Calculated properties

Calculations on zinc blende GaN co-doped with 8.33% Mg and 8.33% Si on the cation sites (unstressed, disorder represented by a single Ga40Mg4Si4N48 quasirandom cell) with PBEsol (remark: not checked against measurements) yield an energy relative to the wurtzite-type (B4) structure of -8.7 meV per formula unit.
Calculations on an oxygen–zinc divacancy (V_{O}–V_{Zn}) in GaInO4Zn (No. 10) (Ga and Zn ordered in rows, charge +1, spin 1/2, on the O site with 2 Ga and 2 Zn at a mean 1.99 Å, about C1 symmetry, nucleus: In with 6 O at 2.13 to 2.21 Å, 2.21 Å from the atom with the most spin) with PBEsol on HSE06 geometries yield a C_Q(¹¹⁵In) of 150 MHz and a spin density integrated over the atom's Voronoi cell of -0.004 electrons.
Calculations on wurtzite AlN with Gd on 8.33% of the cation sites (stress-free, one quasi-random Al44Gd4N48 cell, lowest unconstrained path found for polarization reversal in 48 formula units) with r2SCAN+rVV10 (remark: 4f levels left out) yield a volume per cation site at the transition state of 22.29 Å^3, a c/a ratio at the transition state of 1.602 and a computed E_g (at the transition state) of 3.8 eV.
With r2SCAN+rVV10//rev-vdW-DF2, we obtain for the dissociation of SiI3OC(CH3)(CHC(CH3)(O))* into SiI2OC(CH3)(CHC(CH3)(O))* and I* on Si-terminated IrSi(011) (lattice parameters b < a < c) (remark: not checked against measurements; a lower, chelated state may have been missed) a reaction energy relative to isolated adsorbed species, without coadsorbate interactions of -1.98 eV.
With HSE06 ΔSCF on r2SCAN+rVV10 geometries, we obtain for a Hf atom (in C4H11HfN2; bonded to 2 N and C, and to 2 O of the surface) of the adsorbed product of the step O-Hf(NMe2)3* → O-Hf(NMe2)(NMeCH2)* + HNMe2 (earlier: Hf(NMe2)4 binds at O-H and loses NMe2 as HNMe2) on hydroxylated m-HfO2(-111) slab with 2.3 singly coordinated and 2.3 bridge-bonded OH groups per nm² of surface (adsorbate coverage of 0.76 per nm²) (remark: its lab check passed, but had no case like this; the product may have lower forms; less sure for a transition metal in a compound) a Hf 4f7/2 BE shift from the substrate signal of -0.90 eV.
Calculations on the elementary step H2O* → OH* + H* on EtCp-covered Ru(0001) (1.9 EtCp nm⁻²) (supercell area of 1.59 nm²) with harmonic transition-state theory on optB88-vdW//rev-vdW-DF2 (remark: the same calculation in rev-vdW-DF2 missed its lab check on clean surfaces' barriers) yield a log10 of the forward rate constant in s⁻¹ at 200 °C of 7.8, a log10 of the forward rate constant in s⁻¹ at 300 °C of 8.6, a log10 of the forward rate constant in s⁻¹ at 400 °C of 9.2 and a log10 k_b (s⁻¹ per site, unit coverages) at 300 °C of 3.8.
With harmonic transition-state theory on r2SCAN+rVV10//rev-vdW-DF2, we obtain for the reaction cyclo[CH(SiCl3)CHCHCHCH]* → cyclo[CH(SiCl2)CHCHCHCH]* + Cl* on Si-terminated PtSi(011) (axes b < a < c) (remark: the same calculation in rev-vdW-DF2 missed its lab check on barriers) a log10 of the forward rate constant in s⁻¹ at 200 °C of 1.5, a log10 of the forward rate constant in s⁻¹ at 300 °C of 3.5, a log10 of the forward rate constant in s⁻¹ at 400 °C of 5.0, a log10 k_b (s⁻¹ per site, unit coverages) at 300 °C of -6.0 and a log10 of the reaction probability per incident gas molecule at 300 °C of 0.0.
With r2SCAN+rVV10, we obtain for a rearranged form of fluorinated monoclinic ZrO2(-111), with F, after adsorbing 1.5 HF per nm² (1.33 nm² cell) an average Bader charge on added F atoms coordinated to 2 Zr of -0.75 e and a r(F-Zr), average bond length for added F atoms bonded to 2 Zr of 2.149 Å.
Calculations on an O interstitial (O_{i}) in zinc blende Ge0.5Si0.5 (No. 216) (modeled as ordered, uncharged defects at 1E20/cm³) with HSE06 (partly with r2SCAN force constants) + T-matrix and Boltzmann transport (remark: the same calculation in r2SCAN missed its lab check; from a small supercell, whose images affect the defect strongly; the real, disordered material conducts heat much less well; rough, as an atom is too loosely held to be harmonic) yield a phonon thermal conductivity k_ph at 300 K for a Casimir length of 20 nm of 8.63 W/m-K, a phonon thermal conductivity k_ph at 300 K for a Casimir length of 100 nm of 19.1 W/m-K and a phonon thermal conductivity k_ph at 300 K for a Casimir length of 1000 nm of 37.1 W/m-K.
With r2SCAN, we obtain for F_O in amorphous Ga-Zn oxide (Ga:Zn = 1:2) (at the oxygen site bound to gallium at 1.83 and 1.85 Å and to zinc at 1.99 Å before defect formation) (remark: a learned potential made the glass; not checked against measurements; one site in one model) an E_c − ε(−/+) of -0.67 eV.
With r2SCAN+rVV10, we obtain for SiMe3(OMe) adsorbed on bare Si(100), with buckled dimers (p(2×2)) (non-dissociative adsorption, θ = 0.85 nm⁻²) (remark: this method missed its lab check; at best metastable, as a reacted form is lower in r2SCAN+rVV10) an E_ad (negative values indicate attraction to the surface) of -1.38 eV.
With ωB97M-V//ωB97X-D3(BJ), we obtain for the reactant complex of the gas-phase silylation NbF5 + SiH2Cl2 → Nb(SiHCl2)F4 + HF (singlet) (remark: not checked against measurements) a 298 K enthalpy referenced to the isolated reactants of -25.4 kJ/mol.
Calculations on the gas-phase ion-pair formation e⁻ + ZnHI → ZnI⁺ + H⁻ + e⁻ with B2GP-PLYP-D3(BJ)//ωB97X-D3(BJ) (remark: not checked against measurements) yield a thermochemical threshold at 0 K of 10.90 eV.
Calculations on the gas-phase dissociative electron attachment e⁻ + In(NHMe) → In + NHMe⁻ with PBE0-D3(BJ)//ωB97X-D3(BJ) (remark: not checked against measurements) yield a thermochemical threshold at 0 K of 2.31 eV.
Calculations on a Ga atom (bonded to 4 O at 1.82 to 1.90 Å) in amorphous In-Ga-Zn-O (In:Ga:Zn = 2:1:1) (pristine, quenched model 5) with LAK on r2SCAN geometries (remark: such values missed their lab check; a learned potential made the glass) yield a ⁷¹Ga quadrupolar coupling constant C_Q of 19.9 MHz.
Calculations on a Ga atom (bonded to 4 O; 3.47 Å from the defect) at interstitial H (charge -1; as H on metal; nearest metals Zn at 1.7 Å, In at 1.8 Å, In at 2.7 Å, Zn at 3.3 Å and In at 3.4 Å) in amorphous In-Ga-Zn oxide (In:Ga:Zn = 1:3:6) with HSE06 on r2SCAN geometries (remark: such values missed their lab check; a learned potential made the glass; usually not the lowest form at this charge) yield a ⁷¹Ga quadrupolar coupling constant C_Q of -15.1 MHz.
Calculations on wurtzite GaN with Sr on 12.5% of the cation sites and Ti on 12.5% of the cation sites (stress-free, one quasi-random Ga36Sr6Ti6N48 cell) with r2SCAN (remark: not checked against measurements) yield an electromechanical coupling factor kt² of 2.0 %.
With ωB97M-V/C-PCM//B3LYP-D4, we obtain for the cleavage of the Si–N bond by aqueous HF2⁻ in the Si(NH2)3-N(CH3)SiH3 cluster model of SiCN (extra explicit waters: 3, etchant: 1 M, mechanism: associative) (remark: this method missed its lab check) a relative Gibbs energy of the post-reaction complex (25 °C, separated reactants as zero) of -5.6 kJ/mol.
Calculations on an isolated system of one neutral titanium atom and one neutral zirconium atom (lowest electronic state found, classical scattering, repulsive part of the potential, vs. center-of-mass energy) with scalar-relativistic LDA (remark: not checked against measurements) yield a diffusion cross section at 100 eV of 3.79 Å², a diffusion cross section at 300 eV of 2.41 Å², a diffusion cross section at 1000 eV of 1.30 Å² and a diffusion cross section at 3000 eV of 0.644 Å².
With transition-state theory on ωB97M-V//r2SCAN+rVV10, we obtain for the reaction [C2H3O2]* + Hf(NO3)4 → NO3* + [C2H3O2]Hf(NO3)3 at a full inhibitor layer of acetic acid (bound by AcOH + NH2* → C2H3O2* + NH3; 4.3 per nm²), less one molecule per cell, on amorphous Si3N4 with 4.3 NH2 and 4.3 NH per nm² (1.16 nm² cell, gas at 10 Pa) (remark: not checked against measurements; from a constrained structure, not a true saddle; its edge-sharing tetrahedra may be unusually reactive; one patch of a glass that a learned potential made; the slab has a lower form; with estimated vibrations) a decadic logarithm of the rate coefficient in s⁻¹ for reaction out of the adsorbed state at 250 °C of -9.6.
Calculations on the reaction Hf(NMe2)4 → C8H23HfN4* + H* (by C-H scission; Hf(NMe2)4 = tetrakis(dimethylamido)hafnium) at a full inhibitor layer of iodoethane (bound by EtI → C2H5* + I*; 2.7 per nm²), less one molecule per cell, on bare Cu(111) (1.48 nm² cell, gas at 10 Pa) with transition-state theory on r2SCAN+rVV10 (remark: not checked against measurements; an unconfirmed saddle; with estimated vibrations) yield an activation energy of the reaction from the adsorbed state, from the local Arrhenius slope at 250 °C of 0.67 eV, a log10(A / s⁻¹) for the reaction from the adsorbed state at 250 °C of 9.9, a decadic logarithm of the rate coefficient in s⁻¹ for reaction out of the adsorbed state at 250 °C of 3.4, a base-10 logarithm of the reverse rate coefficient in s⁻¹ at 250 °C of 11.1 and a log10 of the reaction probability at 250 °C of -6.2.
Calculations on Y on the Al site complexed with an Al monovacancy (Y_{Al}–V_{Al}) in wurtzite AlN (net spin moment: 3 μB for charge 0, 2 μB for charge -1) with DD-r2SCAN + one-dimensional multiphonon theory with HSE06 coupling (remark: the spin is unsure; from an extrapolated curve; other routes probably dominate; depends on where the coupling is taken; such values missed their lab check badly, and real capture can be far faster) yield a direct NMP hole capture cross section, 300 K, charge state -1 of 2.7e-21 cm².
With PBE0-D3(BJ)//ωB97X-D3(BJ), we obtain for the gas-phase dissociative electron attachment e⁻ + Se(OH)(OiPr) → Se(OiPr)⁻ + OH (remark: not checked against measurements) a thermochemical threshold at 0 K of 1.03 eV.
With PBEsol, we obtain for As substituting for Si at the coincidence interface of C54 TiSi2(001) with bcc Ta(110) (one impurity atom per 1.18 nm², supercell of 6:15 surface unit cells, 10.7° in-plane rotation, 1.6% and 0.2% strain applied to tantalum, indexed with a < b < c) (remark: the same calculation in r2SCAN missed its lab check; an idealized interface, with no sites tried inside the Ta; the conductor would break within itself first) a Rice-Wang change in cleavage work per impurity atom (negative when embrittling), impurity left on the TiSi2 side of the cleaved interface of -0.53 eV.